CoMnFeS4 [P4122] / HSE06 / theoretical energy gap for one spin direction 0.72 eV
Ta2Mn5AlB2 [P4/mbm] / r2SCAN / net spin moment 0.74 Bohr magnetons per atom
La3NiGa5 [P-62m] / r2SCAN / B_0 66 GPa
Rb3Sr2NpO6 [C2/m], 237Np Mössbauer effect / r2SCAN / chemical isomer shift of neptunium with respect to NpAl2 -35 mm/s
AgCl2F2 [P4/mbm] / HSE06 / maximum absolute local magnetic moment on Ag (atomic-sphere integration) 0.55 Bohr magnetons
KClO3 phase II [R3m] / r2SCAN / DOS effective mass m_d* of the conduction band 2.0 m0 / effective density of states in the conduction band at 300 K 7.3e+19 per cm³ / energy separation to the next conduction band 0.00 eV / effective hole mass 2.9 m0 / hole DOS mass m_dh 3.0 m0 / N_V (300 K) 1.3e+20 per cm³
Sc2ZrSb3 [I4/mmm] / r2SCAN+rVV10 / G-modulus 46.1 GPa / tensile modulus 116 GPa / Poisson ratio (ν) 0.26 / D_calc 6.07 g cm⁻³ / bulk modulus B 81.7 GPa / universal elastic anisotropy index 1.4
Tl2PaU2Se6 [C2/m] / r2SCAN+rVV10 / mean net atomic charge of Tl from Bader analysis 0.58 e / mean net atomic charge of Pa from Bader analysis 2.03 e / mean net atomic charge of U from Bader analysis 1.84 e / mean net atomic charge of Se from Bader analysis -1.14 e
ordered Ti2In0.5Ga0.5C [P-6m2] / r2SCAN / principal EFG component V_zz at the In site -23.4 ×10²¹ V/m² / η of the EFG at In 0.00 / modulus of the indium nuclear quadrupole coupling e²Qq/h 437 MHz / position of the highest-frequency peak in the indium NQR spectrum 72.8 MHz / principal EFG component V_zz at the Ga site -16.1 ×10²¹ V/m² / η of the EFG at Ga 0.00
CuB4O7 [Cmcm] / r2SCAN shifted to the HSE06 gap / optical absorption edge at 1 μm⁻¹ (direct transitions only) 4.60 eV / theoretical absorption onset relative to the band gap 0.26 eV / optical absorption edge at 10 μm⁻¹ (direct transitions only) 4.75 eV / absorption coefficient at 589 nm from direct transitions 0.00 per μm / ideal PCE at 0.5 μm absorber thickness (direct transitions only) 0.0 %
Ra2MgMoO6 [Fm-3m] / r2SCAN / heat of formation -2.79 eV atom⁻¹
Nb5Pt4Au [P4/mmm] / r2SCAN / absorptive part of the interband relative permittivity at 0.5 eV 57 / absorptive part of the interband relative permittivity at 0.75 eV 37 / absorptive part of the interband relative permittivity at 1 eV 39 / absorptive part of the interband relative permittivity at 1.25 eV 38 / absorptive part of the interband relative permittivity at 1.5 eV 38 / absorptive part of the interband relative permittivity at 2 eV 28